Computed values

Compound & Symmetry & Case & Method & Remark & Result \\
\hline
AsSe₂ & C2/m & - & rev-vdW-DF2 & - & atomic volume 24.5 Å^3/atom \\
Cd₂Hg₂SiGeSe₈ & C2 & - & MACE-MPA-0 (machine-learned potential) & - & enthalpy of formation -0.39 eV atom⁻¹ \\
MnCo₅Ga₂ & I4/mmm & - & DFT (PBEsol) & - & a-axis lattice constant 4.003 Å; c-axis length 11.21 Å; crystal density 9.042 g cm⁻³; ⟨dNN⟩ 2.431 Å; shortest interatomic distance 2.419 Å \\
Cd4Hg2Se3Te3 & Pm & neutral Cd vacancy (next to 1 Se and 3 Te), 24-atom cell, from the pure elements & DFT (PBEsol) & - & energy of formation 2.17 eV \\
CrSb₃S₈ & R-3m & - & r2SCAN+rVV10 & - & a-axis lattice constant 7.240 Å; c-axis length 17.63 Å; crystal density 4.194 g cm⁻³; ⟨dNN⟩ 2.482 Å; mean spacing of neighbouring layers 5.877 Å \\
Ni₂AgSi & P4/mmm & - & HSE06 hybrid DFT & - & near-Fermi-level density of states (DOS, window half-width ≈ 0.2 eV) 0.249 states/eV per atom; mean magnitude of the group velocity on the Fermi surface 8.085 10⁵ m/s \\
WMoVSe₆ & - & neutral vacant selenium site (next to 1 V and 2 W) in a sheet, 27 atoms/cell & r2SCAN meta-GGA & doubtful & electron affinity (EA) 5.04 eV \\
MgScNi & P4/mmm & neutral oxygen interstitial, 24 atoms/cell & r2SCAN meta-GGA & - & maximum host-atom displacement 0.137 Å \\
Co₃CuN & Pm-3m & - & PBEsol+DMFT & - & maximum PM-phase persistent d-shell moment 0.803 Bohr magnetons; maximum equal-time d-shell moment 1.578 Bohr magnetons \\
CaTiSb₂ & R-3m & zirconium-for-titanium substitution, 1 out of 7 & r2SCAN+SOC & - & near-Fermi-level density of states (DOS, window half-width ≈ 0.4 eV) 0.400 states/eV per atom \\
ScFeCo₂C & P4/mmm & - & DFT-LDA & - & near-Fermi-level density of states (DOS, window half-width ≈ 0.4 eV) 0.790 states/eV per atom; spin polarization near the Fermi level -22.59 %; largest single-site spin moment (m_max) 0.457 Bohr magnetons \\
SrCd₂Ge₂ & I4/mmm & gallium-for-germanium substitution, 1 out of 10 & r2SCAN+SOC & - & near-Fermi-level density of states (DOS, window half-width ≈ 0.4 eV) 0.286 states/eV per atom \\
Cs₂NiCl₅ & I4mm & - & optB86b-vdW & - & largest single-site spin moment (m_max) 0.650 Bohr magnetons \\
Fe₃Al₄ & C2/m & neutral carbon interstitial, 42 atoms/cell & DFT (PBEsol) & - & near-Fermi-level density of states (DOS, window half-width ≈ 0.4 eV) 0.648 states/eV per atom; spin polarization near the Fermi level -32.19 %; M_tot per cell 26.47 Bohr magnetons; largest single-site spin moment (m_max) 1.947 Bohr magnetons \\
NbNi₂Al₅ & C2/m & iron-for-nickel substitution, 1 out of 8 & DFT (PBEsol) & - & near-Fermi-level density of states (DOS, window half-width ≈ 0.4 eV) 0.322 states/eV per atom \\
CaFeSbO₅ & C2/c & - & HSE06 hybrid DFT & - & calculated largest gap near EF 4.078 eV; calculated HOMO-LUMO gap 4.078 eV; largest single-site spin moment (m_max) 3.959 Bohr magnetons \\
KRb5Br6 & Cm & - & HSE06 hybrid DFT & - & G_Hill 6.27 GPa; modulus of elasticity (Hill average) 16.12 GPa; enthalpy of mixing ΔH_mix from the R3m end members RbBr and KBr 0.757 meV/atom; isotropic Poisson ratio (VRH) 0.286; longitudinal sound velocity vl (polycrystalline) 2.577 km/s; shear sound speed (polycrystalline) 1.410 km/s \\
La₃Pt₃Ge & P-1 & antimony-for-germanium substitution, 1 out of 4 & optB88-vdW & - & near-Fermi-level density of states (DOS, window half-width ≈ 0.4 eV) 0.729 states/eV per atom \\
Sn5Ge7 & P3 & As substituting for Ge (next to 4 Sn), 1 in 21 & r2SCAN+rVV10 & - & near-Fermi-level density of states (DOS, window half-width ≈ 0.4 eV) 0.181 states/eV per atom \\
Ag₇Al & I4/mmm & (100) surface plane, 4.0-Å-thick slab & r2SCAN meta-GGA & - & work function Φ 4.35 eV \\
Mn₂FeAl₃ & P4/mmm & - & r2SCAN meta-GGA & - & net spin moment 0.76 Bohr magnetons per atom \\
RbMgH₂F & P4/mmm & neutral vacant magnesium site, supercell size: 40 atoms, reference: pure elements & DFT (PBEsol) & - & energy of formation 5.91 eV \\
Mg2LaPt & Cmcm & - & optB86b-vdW & - & near-Fermi-level density of states (DOS, window half-width ≈ 0.2 eV) 0.573 states/eV per atom \\
CrRh2 & - & (001) film, about 11 Å thick, with W for the outermost Cr & DFT (PBEsol) & - & ⟨dNN⟩ 2.541 Å; vertical distance between the top and bottom atoms 9.508 Å; nearest-neighbour separation between a substitutional atom and the host film 2.558 Å \\
Ga2Al4AsSb5 & C2 & neutral Sb vacancy (site 1 of 5), 36-atom cell & r2SCAN meta-GGA & doubtful: the moment doesn't fit the electron count, so bands are partly filled on this k-mesh & M_tot per cell 0.833 Bohr magnetons; largest single-site spin moment (m_max) 0.100 Bohr magnetons \\
TaRhNiZn & I-4m2 & - & SOGGA & doubtful: the average over energy may be far from the value at the Fermi level itself, and can even change the other way & near-Fermi-level density of states (DOS, window half-width ≈ 0.4 eV) 0.604 states/eV per atom \\
NaLiO₂ & Cm & - & r2SCAN meta-GGA & - & atomic volume 10.1 Å^3/atom \\
Ga₅AlSb₆ & Pm & neutral vacant antimony site (site 6 of 6), supercell size: 24 atoms, reference: pure elements & r2SCAN meta-GGA & - & energy of formation 3.22 eV \\
MnFe₂Ni & I4/mmm & - & MEAM (force field) & - & G_Hill 47.44 GPa; modulus of elasticity (Hill average) 129.3 GPa; elastic constant C11 194.5 GPa; elastic constant C12 146.1 GPa; elastic constant C13 138.3 GPa; elastic constant C33 182.4 GPa \\
Pt₃Ni₇ & Pmm2 & (110) surface plane, 4.2-Å-thick slab & HSE06 hybrid DFT & doubtful: the cells may be in different spin or electronic states, so their differences needn't come from the stated change & work function Φ 4.78 eV \\
CdMn2Br6 & C2/m & - & N12 & doubtful & mh* (harmonic average over directions) 2.091 m0 \\
Ba₄Ga₂O & P2₁/m & - & r2SCAN+SOC & - & near-Fermi-level density of states (DOS, window half-width ≈ 0.4 eV) 0.709 states/eV per atom \\